Computed values

1. Mg3Ag12Al (P4/mmm), neutral Al-on-Mg antisite (site 2 of 2), 32-atom cell: HSE06 DOS within ~0.4 eV of EF 0.270 states/eV per atom
2. TiMo₃S₅Se₃ (P3m1), Te_Se (site 3 of 3), 1 in 9: HSE06+D3(BJ) DOS within ~0.4 eV of EF 0.071 states/eV per atom
3. Zr₅AlPb₂ (C2/c), Sn_Al, 1 in 4: r2SCAN DOS within ~0.4 eV of EF 0.851 states/eV per atom
4. TiTaW2 (P4mm), neutral Ti vacancy, 32-atom cell: r2SCAN+SOC DOS within ~0.4 eV of EF 0.977 states/eV per atom
5. Zr₄SiC₂ (Cmcm): r2SCAN DOS within ~0.4 eV of EF 0.455 states/eV per atom
6. HfZr₅In₆ (Immm), Sc_Zr (site 3 of 3), 1 in 15: PBEsol DOS within ~0.4 eV of EF 0.689 states/eV per atom
7. TaPt₂SSe₅ (P3m1), V_Pt⁰ (next to 3 S and 3 Se), 36-atom cell: rev-vdW-DF2 DOS within ~0.4 eV of EF 0.466 states/eV per atom
8. YBiSe (P4/nmm): r2SCAN (remark: doubtful: the k-mesh, or the interpolation on it, may be too coarse) DOS within ~0.4 eV of EF 0.094 states/eV per atom
9. YZrCu₄Si₄ (P4/mmm), Fe_Cu, 6.25% Fe: PBEsol DOS within ~0.4 eV of EF 0.276 states/eV per atom, near-EF spin polarization -4.25 %, total magnetization of the cell 1.017 Bohr magnetons, largest local magnetic moment (spin contribution) 0.911 Bohr magnetons
10. TiV₂Co₉ (P4/mmm), v_Co⁰ (site 1 of 4), 48-atom cell: LDA DOS within ~0.4 eV of EF 1.199 states/eV per atom
11. LaAuCuGa₂ (Cmme), Li_Au, 1 in 6: r2SCAN DOS within ~0.4 eV of EF 0.525 states/eV per atom
12. Ca₄Cu (P1̄), Ag_Cu, 1 in 6: LDA DOS within ~0.4 eV of EF 1.040 states/eV per atom
13. AuSb3Se3 (P21/m), Bi substituting for Sb (next to 2 Au and 3 Se), 1 in 12: HISS DOS within ~0.4 eV of EF 0.267 states/eV per atom
14. Zr₂Pd₉Cu (P4/mmm): r2SCAN DOS within ~0.4 eV of EF 0.588 states/eV per atom
15. fluorite-type CoSi2 (Fm-3m): r2SCAN+rVV10 DOS within ~0.4 eV of EF 0.358 states/eV per atom
16. Nb₆WZn (I4/mmm), V_Nb⁰ (8-fold site), 32-atom cell: PBEsol DOS within ~0.4 eV of EF 0.998 states/eV per atom
17. CuInTe₂ (copper indium ditelluride) (R3m): SG4 DOS within ~0.4 eV of EF 0.155 states/eV per atom
18. Zr₈C₃N₄O (R3̄m), B_C, 1 in 6: r2SCAN DOS within ~0.4 eV of EF 0.256 states/eV per atom
19. Sc8C2Bi3Pb (Amm2): PBEsol (remark: doubtful: it relaxed to a cell whose proportions differ from the given one's by over 8%) DOS within ~0.4 eV of EF 0.673 states/eV per atom, mixing enthalpy with respect to I4/mmm Sc₄CPb₂ and I4/mmm Sc₄CBi₂ -4.569 meV atom⁻¹
20. SrSc₂In₃ (P4/mmm), Pb_In (14-fold site), 1 in 12: PBEsol DOS within ~0.4 eV of EF 0.756 states/eV per atom
21. pyrite-type ruthenium oxide: HLE17 DOS within ~0.4 eV of EF 0.569 states/eV per atom
22. Ni₅CuGe₂ (Pbam), Al_Ge, 1 in 8: SOGGA11 DOS within ~0.4 eV of EF 0.493 states/eV per atom
23. Y₅Se₅S₂ (C2/m): HSE12 DOS within ~0.4 eV of EF 0.122 states/eV per atom
24. Mg₂Cu₃Ge (P6₃/mmc), Li_Mg, 1 in 12: SCAN+rVV10 DOS within ~0.4 eV of EF 0.206 states/eV per atom
25. Au3InSnBi (R3), neutral Bi interstitial, 24-atom cell: LDA (remark: doubtful: the cells may differ in a second way, such as a distortion that only some of them made, so their differences needn't come from the stated change) DOS within ~0.4 eV of EF 0.402 states/eV per atom
26. HfTi2B4 (Immm), Nb substituting for Ti, 1 in 10: MS0 DOS within ~0.4 eV of EF 0.294 states/eV per atom
27. CdI2-type hafnium(IV) telluride, Nb_Hf, 1 in 9: r2SCAN+D3(BJ) DOS within ~0.4 eV of EF 0.299 states/eV per atom
28. MnAgAl2 (P4/mmm): HSE06 DOS within ~0.4 eV of EF 0.255 states/eV per atom, near-EF spin polarization -3.94 %, largest local magnetic moment (spin contribution) 3.744 Bohr magnetons
29. NaBa₂Ta₃O₉ (P3̄m1), Bᵢ⁰, 30-atom cell: r2SCAN DOS within ~0.4 eV of EF 0.184 states/eV per atom
30. Ru₄Pt₃ (I4/mmm): r2SCAN DOS within ~0.4 eV of EF 0.877 states/eV per atom
31. Ag₂In₆Sn (Cm), Cᵢ⁰, 27-atom cell: PBEsol DOS within ~0.4 eV of EF 0.411 states/eV per atom
32. Fe₃GaSi₂ (P6/mmm): HISS DOS within ~0.4 eV of EF 0.199 states/eV per atom, near-EF spin polarization -20.44 %, largest local magnetic moment (spin contribution) 2.465 Bohr magnetons